First-principles data

compound	symmetry	system	functional	remark	energy of formation [eV]
hexagonal Fe1 Ge1 Mn1	#189	neutral vacant Mn site (Va_Mn), 27-atom cell, from the pure elements	DFT (PBEsol)	-	1.3
triclinic Mg2 Pb2 Se3 Te1	#1	neutral vacant Mg site (Va_Mg) (next to 4 Se and 2 Te), 32-atom cell, from the pure elements	BLYP+D3	doubtful: it includes the strain energy of another functional's geometry	3.5
tetragonal Cu1 Ga2 La1 Zn1	#119	neutral vacant Cu site (Va_Cu), 25-atom cell, from the pure elements	DFT-LDA	doubtful: it includes the strain energy of another functional's geometry	1.1
Au5Cu7	C2/m	neutral Cu vacancy (site 1 of 4), 36-atom cell, Cu-rich	r2SCAN+D3(BJ)-ATM+SOC	doubtful: it includes the strain energy of another functional's geometry	0.8